First-principles data

We ran HSE06@PBE on the (001) surface of stishovite (SiO2) in P42/mnm (9.4 Å film) and found that its electron affinity χ is 3.64 eV. In experiments on SiO2 (amorphous), the electron affinity is 0.9 eV (300 K, approximate). We ran DFT-PBEsol on monoclinic In<sub>3</sub>AsP<sub>2</sub> in Cc and found that its bulk elastic modulus is 63 GPa. We ran DFT-r2SCAN on antimony replacing selenium in trigonal Rb<sub>5</sub>CuSe<sub>3</sub> in P31m (1/9 substitution) and found that its unit-cell parameter a is 9.085 Å, its length of lattice vector c is 5.184 Å, its avg. dopant–NN distance is 2.502 Å and its atomic volume change ΔΩ/Ω<sub>0</sub> is 2.703 %. When monoclinic SnZn<sub>2</sub>O<sub>3</sub> in Cm is calculated with DFT-PBE, the formation energy per atom is -1.23 eV per atom. When silicon replacing gallium (site 1 of 3) in monoclinic ordered Ga<sub>0.75</sub>Al<sub>0.25</sub>N in Pm (1/12 substitution) is calculated with DFT-PBEsol, the unit-cell parameter a is 5.155 Å, the lattice constant b is 3.161 Å, the length of lattice vector c is 5.469 Å, the ⟨d⟩ from the doped site to its 4 NNs is 1.781 Å and the atomic volume change ΔΩ/Ω<sub>0</sub> is 0.040 %. When ZnIn2Se4 in I-4 (under -1% of biaxial strain in the (001) plane) is calculated with DFT-HSE06, the calculated largest eigenvalue gap in the neighborhood of the Fermi level is 1.976 eV and the calculated energy gap between occupied and unoccupied states is 1.976 eV. As measured, unstrained ZnIn2Se4 (defect chalcopyrite, I-4) has a band gap of 1.82 eV (photoelectric). We ran DFT-HSE06 on hexagonal ordered Ge<sub>1.5</sub>Si<sub>1.5</sub>N<sub>4</sub> in P-6 and found that its calculated largest eigenvalue gap in the neighborhood of the Fermi level is 4.872 eV and its calculated energy gap between occupied and unoccupied states is 4.872 eV. We ran DFT-r2SCAN on a (010)-oriented orthorhombic PtNiSi<sub>2</sub> surface in Pmc2<sub>1</sub> (5.8 Å thick film) and found that its mean nearest-neighbour (NN) spacing is 2.299 Å, its distance between the top and bottom atomic planes of the slab is 4.538 Å and its smallest interatomic separation is 2.270 Å. We ran DFT-PBE on a (100)-oriented tetragonal Fe<sub>2</sub>CoNi surface in I4/mmm (3.6 Å thick film) and found that its calculated band gap is 0.00 eV. When a sheet of Sn2S3Se in Cm (4 layers) is calculated with PBE+D3 (remark: doubtful), the electron affinity χ is 5.31 eV. When monoclinic GaAlSbP in Cm is calculated with DFT-PBEsol, the volumetric mass density is 4.263 g/cm^3, the mean nearest-neighbour (NN) spacing is 2.433 Å, the unit-cell parameter a is 13.58 Å, the lattice constant b is 4.095 Å, the length of lattice vector c is 11.59 Å and the angle β between the conventional lattice vectors a and c is 115.2 °. We ran DFT-PBEsol on monoclinic Ag<sub>2</sub>As<sub>2</sub>S<sub>3</sub>TeSe<sub>2</sub> in Cm and found that its volumetric mass density is 5.420 g/cm^3, its mean nearest-neighbour (NN) spacing is 2.379 Å, its unit-cell parameter a is 11.16 Å, its lattice constant b is 7.246 Å, its length of lattice vector c is 6.568 Å and its angle β between the conventional lattice vectors a and c is 120.4 °. We ran PBE+D3(BJ) on a (0001)-oriented rhombohedral InGaO<sub>3</sub> surface in R-3 (14.1 Å thick film) and found that its VBM depth below vacuum is 6.25 eV. When sulfur replacing arsenic in zinc-blende InAs (1/16 substitution) is calculated with DFT-PBEsol, the unit-cell parameter a is 6.087 Å, the ⟨d⟩ from the doped site to its 4 NNs is 2.648 Å and the atomic volume change ΔΩ/Ω<sub>0</sub> is 0.411 %. When a (11-20)-oriented NiAs-type CrSb surface (4.0 Å thick film) is calculated with DFT (LDA), the E<sub>vac</sub> − E<sub>F</sub> is 5.14 eV. When a (100)-oriented orthorhombic AgAuTe surface in Cmcm (4.4 Å thick film) is calculated with DFT-PBEsol, the VBM depth below vacuum is 5.36 eV. When a (010)-oriented orthorhombic TiNbO<sub>4</sub> surface in Cmmm (6.8 Å thick film) is calculated with DFT-PBEsol, the E<sub>vac</sub> − E<sub>F</sub> is 4.26 eV. When a neutral missing magnesium atom (next to 3 In and 9 Mg) in hexagonal Mg<sub>5</sub>In in P-62m (supercell size: 36 atoms, chemical potential limit: Mg-rich) is calculated with DFT-PBE (remark: doubtful: it includes the strain energy of another functional's geometry), the defect formation enthalpy ΔH<sub>f</sub> is 0.29 eV. We ran DFT (LDA) on ScInO3 in R-3 (remark: doubtful: it includes the strain energy of another functional's geometry) and found that its formation energy per atom is -2.91 eV per atom. When sulfur replacing tellurium (site 2 of 6) in a sheet of Bi<sub>2</sub>InSbTe<sub>6</sub> (1/12 substitution) is calculated with HSE06@PBE (remark: doubtful), the VBM depth below vacuum is 5.28 eV. When La substituting for Zr (site 2 of 2) in HfZr3O8 in Amm2 (1 in 6) is calculated with revPBE, the total magnetic moment per cell is 0.996 μ_B and the maximum atom-resolved spin moment is 0.124 μ_B. We ran DFT-PBE on a (111)-oriented cubic In surface in Im-3m (8.6 Å thick film) (remark: doubtful) and found that its density of states within about 0.2 eV of the Fermi energy is 0.380 states/eV per atom. We ran SevenNet-l3i5 (machine-learned potential) on the (10-10) surface of wurtzite HgTe in P63mc (4.0 Å film) and found that its surface energy is 0.06 J m⁻². When a (100)-oriented tetragonal GaSb surface in I-4m2 (10.9 Å thick film) is calculated with DFT-r2SCAN, the surface energy is 0.32 J m⁻². When neutral antisite germanium on the tungsten sublattice in tetragonal WGeSi in I4mm (27 atoms per supercell, pure elements as reference) is calculated with MACE-MPA-0 (machine-learned potential), the defect formation enthalpy ΔH<sub>f</sub> is 3.07 eV. We ran DFT-PBEsol on a (110)-oriented cubic NiPdSi surface in F-43m (7.8 Å thick film) (remark: doubtful: it includes the strain energy of another functional's geometry) and found that its surface energy is 1.58 J m⁻². We ran DFT (LDA) on rhombohedral GeSb<sub>2</sub>SeTe<sub>3</sub> in R3m and found that its formation energy per atom is -0.15 eV per atom. When a neutral missing silicon atom in β-Si<sub>3</sub>N<sub>4</sub> (cell size N<sub>atoms</sub> = 28) is calculated with DFT-PBE, the total magnetic moment per cell is 3.909 μ_B and the maximum atom-resolved spin moment is 0.816 μ_B. When an ultrathin sheet of orthorhombic ZnTiO<sub>2</sub>Cl<sub>2</sub> in Pmm2 (1L) is calculated with MACE-MPA-0+D3(BJ) (machine-learned potential), the cleavage energy is 0.18 J m⁻². We ran r²SCAN+D4 on an ultrathin sheet of rhombohedral Sb<sub>2</sub>SeTe<sub>2</sub> in R3m (thickness of 2 layers) and found that its cleavage energy is 0.30 J m⁻². We ran PBE0@PBE on gallium replacing aluminum (site 1 of 4) in rhombohedral ordered AlP<sub>0.25</sub>As<sub>0.75</sub> in R3m (+3% (0001) biaxial strain ({111} of the parent cubic lattice), 1 out of 16 replaced) and found that its calculated energy gap between occupied and unoccupied states is 2.448 eV. We ran PET-OMat-S (machine-learned potential) on a (110)-oriented orthorhombic CoPt<sub>2</sub>Ni surface in Pmmm (6.4 Å thick film) and found that its surface energy is 1.73 J m⁻².